First-principles data

crystal	symmetry	system	method	result	experiment
YAP (YAlO<sub>3</sub>)	-	-	r²SCAN	volumetric mass density 5.35 g/cc; energy above the lowest-energy combination of other phases -2 meV per atom; E<sub>coh</sub> 6.88 eV/atom	density 5.35 g/cm³ (perovskite, from unit-cell volume)
Bi2Mn2O7	C2/m	-	r2SCAN+U	volumetric mass density 6.24 g/cc; energy above the lowest-energy combination of other phases 405 meV per atom; N(E<sub>F</sub>) 0.21 per eV per atom	-
stibnite Sb<sub>2</sub>S<sub>3</sub>	-	-	rev-vdW-DF2	volumetric mass density 4.61 g/cc; energy above the lowest-energy combination of other phases -72 meV per atom	density 4.5 g/cm³ (stibnite)
LiSrPO<sub>4</sub>	P6<sub>1</sub>, No. 169	-	SCAN	volumetric mass density 3.59 g/cc	-
Mg<sub>2</sub>Te<sub>3</sub>O<sub>8</sub>	C2/c, No. 15	-	r²SCAN	volumetric mass density 4.89 g/cc; energy above the lowest-energy combination of other phases -27 meV per atom; E<sub>coh</sub> 4.28 eV/atom	-
Au6Ga5	Cm	-	r²SCAN	volumetric mass density 12.78 g/cc; energy above the lowest-energy combination of other phases 111 meV per atom; E<sub>coh</sub> 3.23 eV/atom; N(E<sub>F</sub>) 0.32 per eV per atom	-
Th<sub>3</sub>GeSi	Cmmm, No. 65	-	r²SCAN	volumetric mass density 10.12 g/cc; energy above the lowest-energy combination of other phases 1 meV per atom; E<sub>coh</sub> 5.99 eV/atom; N(E<sub>F</sub>) 0.82 per eV per atom	-
Li<sub>2</sub>SiS<sub>3</sub>	Cmc2<sub>1</sub>, No. 36	-	r²SCAN	volumetric mass density 1.95 g/cc; energy above the lowest-energy combination of other phases -9 meV per atom; E<sub>coh</sub> 3.99 eV/atom	density 1.97 g/cm³ (equilibrium orthorhombic, calculated from lattice parameters)
CdSb2O5	Pbca	-	r²SCAN	volumetric mass density 6.64 g/cc; energy above the lowest-energy combination of other phases 49 meV per atom; E<sub>coh</sub> 4.00 eV/atom	-
Sc<sub>5</sub>S<sub>7</sub>	P-1, No. 2	-	r²SCAN	volumetric mass density 3.02 g/cc; energy above the lowest-energy combination of other phases 10 meV per atom; E<sub>coh</sub> 5.60 eV/atom; N(E<sub>F</sub>) 0.26 per eV per atom	-
Mg14GaAl	P-6m2	-	r²SCAN	volumetric mass density 2.11 g/cc; energy above the lowest-energy combination of other phases 29 meV per atom; E<sub>coh</sub> 1.90 eV/atom; N(E<sub>F</sub>) 0.37 per eV per atom	-
Ti<sub>2</sub>NbTl	P4/mmm, No. 123	-	r²SCAN	volumetric mass density 8.81 g/cc; E<sub>coh</sub> 4.53 eV/atom; N(E<sub>F</sub>) 0.907 per eV per atom	-
LiMo3O(PO4)3	P21/m	-	r2SCAN+U	volumetric mass density 3.77 g/cc; energy above the lowest-energy combination of other phases 55 meV per atom	-
AgMgGaSe<sub>3</sub>	C222<sub>1</sub>, No. 20	-	r2SCAN+rVV10	volumetric mass density 4.87 g/cc; energy above the lowest-energy combination of other phases 16 meV per atom; E<sub>coh</sub> 3.51 eV/atom	-
ZnPdSeO<sub>6</sub>	P-31c, No. 163	-	r2SCAN+rVV10	volumetric mass density 6.23 g/cc; E<sub>coh</sub> 3.73 eV/atom	-
PrFeO<sub>3</sub>	Pnma, No. 62	-	r2SCAN+U	volumetric mass density 6.72 g/cc; energy above the lowest-energy combination of other phases -46 meV per atom	density 6.82 g/cm³ (single crystal, X-ray density, X-ray diffraction)
Cd3Ga2Se6	R3	-	r2SCAN+rVV10	volumetric mass density 5.29 g/cc; energy above the lowest-energy combination of other phases 50 meV per atom; E<sub>coh</sub> 3.07 eV/atom	-
TaFeSi	Pnma, No. 62	-	r²SCAN	volumetric mass density 10.75 g/cc; energy above the lowest-energy combination of other phases -63 meV per atom; E<sub>coh</sub> 6.29 eV/atom; N(E<sub>F</sub>) 0.57 per eV per atom	-
TlBi<sub>2</sub>F<sub>7</sub>	P2<sub>1</sub>/c, No. 14	-	r2SCAN+rVV10	volumetric mass density 7.85 g/cc; E<sub>coh</sub> 3.85 eV/atom	-
LiCa<sub>2</sub>Ge<sub>2</sub>	C2/m, No. 12	-	r²SCAN	volumetric mass density 3.36 g/cc; energy above the lowest-energy combination of other phases 20 meV per atom; E<sub>coh</sub> 3.34 eV/atom; N(E<sub>F</sub>) 0.37 per eV per atom	-
Fe<sub>3</sub>Pt<sub>4</sub>Cu	P4/mmm, No. 123	-	r²SCAN	volumetric mass density 15.22 g/cc; energy above the lowest-energy combination of other phases 22 meV per atom; E<sub>coh</sub> 5.39 eV/atom; N(E<sub>F</sub>) 0.59 per eV per atom	-
Sm4AlSe2	Cmcm	-	r2SCAN+rVV10	volumetric mass density 6.66 g/cc; energy above the lowest-energy combination of other phases 41 meV per atom; N(E<sub>F</sub>) 0.64 per eV per atom	-
LaMo<sub>2</sub>Si<sub>2</sub>C	P4/mmm, No. 123	-	r²SCAN	volumetric mass density 6.74 g/cc; energy above the lowest-energy combination of other phases -41 meV per atom; E<sub>coh</sub> 5.87 eV/atom; N(E<sub>F</sub>) 0.46 per eV per atom	-
Ag<sub>2</sub>CdSnSe<sub>3</sub>S	Cm, No. 8	-	r2SCAN+rVV10	volumetric mass density 5.58 g/cc; energy above the lowest-energy combination of other phases 18 meV per atom; E<sub>coh</sub> 3.18 eV/atom	-
MnP-type WP	-	-	r²SCAN	volumetric mass density 12.27 g/cc; E<sub>coh</sub> 6.07 eV/atom; N(E<sub>F</sub>) 0.37 per eV per atom	density 12.06 g/cm³ (MnP type, direct density measurement)
Ba<sub>4</sub>P<sub>2</sub>O	Pbca, No. 61	non-spin-polarized	r²SCAN	volumetric mass density 4.65 g/cc; E<sub>coh</sub> 4.23 eV/atom	-
Y<sub>2</sub>CoAl<sub>4</sub>Ge<sub>2</sub>	I4/mmm, No. 139	-	r²SCAN	volumetric mass density 4.95 g/cc; energy above the lowest-energy combination of other phases -53 meV per atom; E<sub>coh</sub> 4.59 eV/atom; N(E<sub>F</sub>) 0.20 per eV per atom	-
Ti<sub>3</sub>MoB<sub>4</sub>	Pm, No. 6	-	r²SCAN	volumetric mass density 5.65 g/cc; N(E<sub>F</sub>) 0.399 per eV per atom	-
CuAl<sub>3</sub>P<sub>2</sub>Se<sub>2</sub>	P-4m2, No. 115	-	r²SCAN	volumetric mass density 3.59 g/cc; energy above the lowest-energy combination of other phases 6 meV per atom; E<sub>coh</sub> 4.06 eV/atom	-
Sb<sub>2</sub>O<sub>5</sub>	C2/c, No. 15	-	r²SCAN	volumetric mass density 6.65 g/cc; energy above the lowest-energy combination of other phases -127 meV per atom; E<sub>coh</sub> 4.17 eV/atom	density 6.7 g/cm³, cohesive energy 4.2 eV per atom
NbFeB	P-62m, No. 189	-	r2SCAN+rVV10	volumetric mass density 7.99 g/cc; energy above the lowest-energy combination of other phases 55 meV per atom; E<sub>coh</sub> 6.50 eV/atom; N(E<sub>F</sub>) 0.41 per eV per atom	-
Ti<sub>5</sub>Sb	P-62m, No. 189	-	r²SCAN	volumetric mass density 5.64 g/cc; energy above the lowest-energy combination of other phases 92 meV per atom; E<sub>coh</sub> 4.53 eV/atom; N(E<sub>F</sub>) 1.00 per eV per atom	-